[PBE] triclinic NiO12Ti3Y4 (space group P-1, #2) (remark: not the ground state): mean distance from Ni to its 6 nearest neighbours = 2.132 Å
[r2SCAN] monoclinic NiS4Zn (space group P21/c, #14): mean distance from Ni to its 6 nearest neighbours = 2.373 Å